Within r2SCAN+U, SnMoO2 in P2/c is found to have a bare plasma frequency ω_pl of 5.70 eV, a root-mean-square Fermi velocity of 12.9 ×10⁵ m/s, a bulk resistivity × electron mean free path of 19.6 ×10⁻¹⁶ Ω m², a minimum plasma frequency of 0.45 eV, a largest intraband plasma frequency of 7.07 eV and a product of bulk resistivity and mean free path (ρ_0λ) along the optimal axis of 12.8 ×10⁻¹⁶ Ω m².